{"compound": "interstitial O near the interface of amorphous HfO2 on amorphous InGaZnO4", "system": "0.7 Å into the amorphous InGaZnO4 from interface 2, bonded to 1 Hf + 1 In + 1 O at charge +1, bonded to 2 Hf + 1 In at charge -2", "method": "HSE06", "remark": "one site in one model", "net spin moment of the cell at charge +1 [μ_B]": 1, "nearest-neighbour distance of the O atom (O–O), q = +1 [Å]": 1.291, "q_IAO(O), charge state +1 [e]": -0.19, "largest Hirshfeld-projected spin on any one atom, an O atom, charge state +1 [μ_B]": 0.46}
{"compound": "RuSi", "space_group": "Pm3̄m", "system": "Ag at the Si position (Ag_Si)", "method": "optB86b-vdW on r2SCAN geometries", "remark": "not checked against measurements; may not be converged with the cell's size", "solution energy of Ag relative to bulk Ag and bulk Si [eV]": 2.13}
{"compound": "the reaction Rh(MeCp)* → Rh(cyclo[C(CH2)CHCHCHCH])* + H* on Rh(211) precovered with 5.6 O per nm²", "system": "1.07 nm² cell", "method": "RPBE//rev-vdW-DF2", "remark": "the search may have missed a lower arrangement of the layer; it binds differently on the clean surface", "ΔΔE_TS (covered − clean, each vs. gas phase) [eV]": 0.94}
{"compound": "gaseous IF2", "system": "name: iodine difluoride", "method": "G0W0@ωB97X-D3(BJ)//ωB97X-D3(BJ)", "remark": "not checked against measurements", "EB of occupied level 7 (numbered from the HOMO, degenerate levels grouped) [eV]": 14.9, "EB of occupied level 8 (numbered from the HOMO, degenerate levels grouped) [eV]": 14.9, "EB of occupied level 9 (numbered from the HOMO, degenerate levels grouped) [eV]": 15.5, "EB of occupied level 10 (numbered from the HOMO, degenerate levels grouped) [eV]": 15.9, "EB of occupied level 11 (numbered from the HOMO, degenerate levels grouped) [eV]": 17.3, "EB of occupied level 12 (numbered from the HOMO, degenerate levels grouped) [eV]": 23.1}
{"compound": "near-interfacial O_i defect in the a-HfO₂/single-layer WS₂ heterostructure", "system": "0.1 Å into the monolayer WS2 from interface 1, bonded to 1 S at charge 0, bonded to 1 H + 1 Hf at charge -2", "method": "HSE06+D3(BJ)", "remark": "one site in one model; the defect moves or rebonds away from this site", "net spin moment of the cell at charge -2 [μ_B]": 0.00, "shortest bond length of the O atom, to H, charge state -2 [Å]": 0.982, "q_IAO(O), charge state -2 [e]": -0.83}
{"compound": "amorphous InZnO_x (In/Zn = 1/3)", "system": "In atom (with a share of the trapped electrons; neighbours O at 2.20, 2.25, 2.26, 2.27 and 2.38 Å; nearest metal Zn at 2.72 Å; 2.13 Å from the defect) at an O vacancy with one H 3.5 Å away (charge -1; as H on metal; the missing O was bonded to 1 In and 3 Zn; the metals nearest to the vacant site are Zn at 1.5 Å, Zn at 2.0 Å, Zn at 2.1 Å, In at 2.1 Å and In at 3.5 Å)", "method": "HSE06 on r2SCAN geometries", "remark": "such values missed their lab check, which had only other elements; a learned potential made the glass; it may ionize in a larger cell; metals trap two of the electrons, and in HSE06 such forms are almost never as stable as charge +1; the sign means little, as η is near 1", "¹¹⁵In quadrupolar coupling constant C_Q [MHz]": 176, "quadrupole asymmetry parameter η": 0.94}
{"compound": "ZnTe", "system": "vacancy–N defect pair (V_Te–N_Te), charge +1, Cs symmetry, local vibrational mode: the highest of 6 found about its light atoms, mainly a stretch of Zn-N", "method": "r2SCAN", "remark": "the structure may be metastable in r2SCAN; further local modes may be missing", "fractional contribution of the defect's nitrogen atom to the kinetic energy of the mode": 0.91, "fraction of the mode's kinetic energy on a Zn atom 1.93 Å from the defect's N atom": 0.07, "displacement angle θ relative to ⟨100⟩ (defect N) [degrees]": 26}
{"compound": "layered hexagonal (held flat) ZnO with Be on 8.33% of the cation sites", "system": "clamped to the wurtzite phase's (0001) plane at -3% biaxial strain, one quasi-random Zn44Be4O48 cell", "method": "HSE06 on r2SCAN+rVV10 geometries", "remark": "not checked against measurements", "ΔE relative to the wurtzite film [meV per formula unit]": 328.4}
{"compound": "α-quartz SiO₂", "system": "Ag at the Si position (Ag_Si), charge +1, spin 1, about C1 symmetry, nucleus: O with 2 Si at 1.60 to 1.62 Å, 2.54 Å from the atom with the most spin", "method": "HSE06", "remark": "a lower, rearranged state exists; may be spin-contaminated", "isotropic part of the ¹⁷O hyperfine tensor [MHz]": -1.35, "anisotropic ¹⁷O hyperfine coupling constant b (A∥ = a + 2b) [MHz]": -6.84, "oxygen-17 quadrupole coupling constant (QCC) [MHz]": -5.07, "η": 0.62, "spin density integrated over the atom's Voronoi cell [electrons]": 0.072, "net s-electron spin within the atom's projector augmented-wave sphere [electrons]": 0.001}
{"compound": "amorphous GaZnO_x (Ga/Zn = 1/1)", "system": "H that isn't a hydroxyl's at an O vacancy holding one H (charge 0; with one electron trapped on metals)", "method": "r2SCAN", "remark": "not checked against measurements; a learned potential made the glass; such forms are almost never the stable ones; some sites may ionize in a larger cell; some sites aren't minima in HSE06", "isotropic part of the hydrogen-1 hyperfine tensor averaged over 33 sites [MHz]": 66, "lowest ¹H A_iso among 33 sites [MHz]": -29, "maximum ¹H Fermi contact term among 33 sites [MHz]": 267, "1σ scatter of the ¹H Fermi contact coupling over 33 sites [MHz]": 66, "A_iso, ¹H (mean, 3 sites bonded to 1 Ga) [MHz]": 68, "A_iso, ¹H (mean, 9 sites bonded to 2 Ga) [MHz]": 66}
{"compound": "amorphous InZnO_x (In/Zn = 1/1)", "system": "O atom (bonded to 2 In and 1 Zn; 3.63 Å from the defect) at an O vacancy holding one H (charge +1; as H on metal; the missing O was bonded to 3 In; nearest metals In at 1.9 Å, In at 2.3 Å, In at 2.6 Å, Zn at 3.3 Å and Zn at 3.3 Å)", "method": "r2SCAN", "remark": "not checked against measurements; a learned potential made the glass; includes a lasting rearrangement of the glass; without the cell's charged background, about 0.2 eV higher per unit of positive charge; with the core hole its sign may differ", "O 1s binding energy shift without final-state effects, relative to the O average in the defect-free film [eV]": 0.19, "initial-state chemical shift of the O 1s XPS binding energy from the same atom's defect-free value [eV]": 0.12}
{"compound": "InGaZnO4", "space_group": "P2/m", "system": "Re on Ga's site, Ga and Zn ordered in rows, charge +2, spin 1, about Cs symmetry, nucleus: Ga with 4 O at 1.85 to 1.91 Å, 3.26 Å from the atom with the most spin", "method": "HSE06", "remark": "the isotropic part lacks core polarization", "smallest-magnitude principal value of the ⁶⁹Ga hyperfine tensor [MHz]": 38.5, "⁶⁹Ga A-tensor eigenvalue of intermediate magnitude [MHz]": 38.8, "gallium-69 hyperfine parameter along the principal axis of strongest coupling [MHz]": 44.0}
{"compound": "monoclinic ZrO₂", "system": "Nb–F defect pair (Nb_Zr–F_O), charge-state-specific ground-state geometry", "method": "HSE06", "remark": "the supercell may bias an open shell's anisotropy; not checked against measurements", "formation enthalpy change ΔHf of the defect (q = +1, EF = E_VBM) at -1.5% hydrostatic volumetric strain [meV]": -35, "formation enthalpy change ΔHf of the defect (q = +1, EF = E_VBM) at +1.5% hydrostatic volumetric strain [meV]": 22, "change in defect formation energy at -2% biaxial strain in the (001) plane for charge state +1, with the Fermi level at the VBM [meV]": -152, "change in defect formation energy at +2% biaxial strain in the (001) plane for charge state +1, with the Fermi level at the VBM [meV]": 59, "formation energy relative to the unstrained crystal at -1% strain under [100] uniaxial stress, charge +1, Fermi energy at the valence band edge [meV]": -29, "formation energy relative to the unstrained crystal at +1% strain under [100] uniaxial stress, charge +1, Fermi energy at the valence band edge [meV]": 25}
{"compound": "amorphous In-Ga-Zn oxide (In:Ga:Zn = 5:1:6)", "system": "O atom (bonded to 2 In and 2 Zn; 3.67 Å from the defect) at an O vacancy holding one H (charge -1; as H on metal; the missing O was bonded to 2 In and 2 Zn; nearest metals Zn at 1.8 Å, In at 1.9 Å, In at 1.9 Å, Zn at 2.5 Å and Zn at 3.1 Å)", "method": "r2SCAN", "remark": "not checked against measurements; a learned potential made the glass; the structure isn't a minimum in HSE06; metals trap two of the electrons, and in HSE06 such forms are almost never as stable as charge +1; without the cell's charged background, about 0.2 eV higher per unit of positive charge; with the core hole its sign may differ", "O 1s binding energy shift without final-state effects, relative to the O average in the defect-free film [eV]": 0.06, "initial-state chemical shift of the O 1s XPS binding energy from the same atom's defect-free value [eV]": -0.10}
{"compound": "amorphous GaZnO_x (Ga/Zn = 5/1)", "system": "Ga atom (bonded to 4 O; 2.46 Å from the defect) at an O vacancy with two H 2.7 and 4.2 Å away (charge +2; as one H on metal and a hydroxyl; the missing O was bonded to 3 Ga; the metals nearest to the vacant site are Ga at 2.0 Å, Ga at 2.1 Å, Ga at 2.4 Å, Ga at 2.8 Å and Ga at 3.4 Å)", "method": "LAK on r2SCAN geometries", "remark": "such values missed their lab check; a learned potential made the glass; the sign means little, as η is near 1", "⁷¹Ga quadrupole coupling constant (C_Q) [MHz]": -17.1}
{"compound": "one Ar atom on free-standing graphene with a four-atom hole (one C and its three neighbours)", "system": "at the penetration transition state", "method": "rev-vdW-DF2 on r2SCAN+rVV10 geometries", "total magnetic moment μ_tot (spin contribution) [μ_B]": 1.13}
{"compound": "β-Si₃N₄(0001) (NH₂: 6.0 nm⁻², NH: 6.0 nm⁻²)", "system": "etch step (*N)2(*NH)Ti(NH2) + HF(g) + H2O(g) → (*N)2(*NH)TiF + H2O(g) + NH3(g) (HF replacing NH2, with H2O as the proton's relay; Ti in place of the reacting Si atom), 1.50 nm² surface cell", "method": "HSE06-D3(BJ)//r2SCAN+rVV10 with a ωB97M-V cluster correction", "remark": "r2SCAN+rVV10 missed its lab check on barriers; a higher saddle may lie on the way", "overall Ea (max. rise from any state to a later one, incl. desorption) [eV]": 0.74}
{"compound": "clean GaSb(110) surface", "system": "reaction NH2N(CH3)2(g) → NH2* + N(CH3)2* (dissociative adsorption; NH2 goes to the Sb atom and N(CH3)2 to the Ga atom) at two bonded surface atoms (bare Ga and bare Sb), 1.58 nm² surface cell", "method": "transition-state theory on HSE06-D3(BJ)//r2SCAN+rVV10", "remark": "r2SCAN+rVV10 missed its lab check on barriers; its electronic state is in doubt", "lg(r/s⁻¹) per free surface site, gas → TS, 1 Torr, 400 °C": -2.7, "lg(r/s⁻¹) per free surface site, gas → TS, 1 Torr, 550 °C": -2.0, "lg(r/s⁻¹) per free surface site, gas → TS, 1 Torr, 700 °C": -1.4, "log₁₀ of the first-order rate constant for reaction from the adsorbed state, in s⁻¹, at 400 °C": -0.1, "log₁₀ of the first-order rate constant for reaction from the adsorbed state, in s⁻¹, at 550 °C": 2.4, "log₁₀ of the first-order rate constant for reaction from the adsorbed state, in s⁻¹, at 700 °C": 4.1}
{"compound": "the reaction SiCl3N(CH3)2* → N(CH3)2* + SiCl3* on Si-terminated HfSi(210) (axes b < c < a)", "method": "rev-vdW-DF2", "remark": "this method missed its lab check; only an estimate, as no saddle converged; further bonds break past the saddle", "intrinsic activation energy of the surface step, from the adsorbed reactant [eV]": 0.00, "transition-state energy referenced to the vapor-phase reactant [eV]": -0.92}
{"compound": "(111) facet of Y₂O₃ in the bixbyite structure, hydroxylated to 3.1 bridging OH per nm²", "system": "O atom (in C2F3O2; bonded to C, and to Y of the surface) of the adsorbed product of the step OH* + CF3COOH → O2CCF3* + H2O, surface coverage 0.52 nm⁻²", "method": "r2SCAN ΔSCF on r2SCAN+rVV10 geometries", "remark": "not checked against measurements; the product may have lower forms; less sure, as electrons probably drifted into a level that the hole pulls down", "EB(O 1s) − EB(O 1s, O bonded to C in CF₃COOH gas) [eV]": -2.98, "final-state contribution to the O 1s core-level shift relative to O bonded to C in gas-phase CF₃COOH [eV]": -1.77}
{"compound": "BeSe", "space_group": "F4̄3m", "system": "fully relaxed (111)[112̄] shear deformation", "method": "r2SCAN", "ΔV/V0 at shear strain γ = 42% [%]": -2.2, "ΔV/V0 at shear strain γ = 43.8% [%]": -2.2, "ΔV/V0 at shear strain γ = 44.6% [%]": -2.1}
{"compound": "clean (1̄11) face of HfO₂ in the monoclinic phase", "system": "Cl atom (bonded to Cl) of intact adsorbed Cl2, surface coverage 0.76 nm⁻²", "method": "r2SCAN ΔSCF on r2SCAN+rVV10 geometries", "remark": "not checked against measurements; at best metastable, as a reacted form is lower; less sure, as electrons probably drifted into a level that the hole pulls down", "Cl 2p3/2 BE shift (reference: Cl attached to Cl in Cl₂ vapor) [eV]": -2.73, "final-state relaxation contribution to the Cl 2p3/2 chemical shift referenced to Cl bonded to Cl in the free Cl₂ molecule [eV]": -2.77}
{"compound": "the reaction Si3H8* → SiH3SiH2SiH2* + H* on Ni/Si-terminated NiSi(111) precovered with 1.9 (EtCp) per nm²", "system": "1.54 nm² cell", "method": "RPBE//rev-vdW-DF2", "remark": "a lower path, on which other bonds change too, may exist", "reverse activation energy relative to the separately adsorbed products [eV]": 2.15, "transition-state energy referenced to the vapor-phase reactant [eV]": 1.47}
{"compound": "amorphous In-Zn oxide (In:Zn = 1:2)", "system": "O atom (of a hydroxyl; neighbours Zn at 2.05 Å (which has 4 O), Zn at 2.12 Å (4 O), In at 2.25 Å (6 O); H at 0.971 Å; 0.97 Å from the defect) at interstitial H (charge +1; as a hydroxyl; nearest metals Zn at 2.4 Å, Zn at 2.5 Å, In at 2.7 Å, In at 2.7 Å and Zn at 3.0 Å), 1 eV broadening, energy scale calibrated to ZnO's measured peak", "method": "LAK with a full core hole on r2SCAN geometries", "remark": "such values missed their lab check; a learned potential made the glass", "O K-edge absorption onset at a cross section of 0.25 Mb [eV]": 533.70, "O K-edge XAS centroid (528–548 eV) [eV]": 539.14, "oxygen K-edge absorption peak energy (1st of 3 peaks) [eV]": 536.3, "energy of the 2nd of 3 peaks in the O K-edge XANES [eV]": 539.9, "energy of the 3rd of 3 peaks in the O K-edge XAS spectrum [eV]": 543.8}